DFT results

Compound	Method	Remark	Em of the substitutional Ti–W vacancy pair along [001] [eV]	Em^[1-20] (Ti interstitial/interstitialcy) [eV]
Ti diffusion along the Σ5 (210)[001] symmetric tilt grain boundary in bcc W	r2SCAN meta-GGA	this method missed its lab check; may depend on the cell's width	2.77	2.48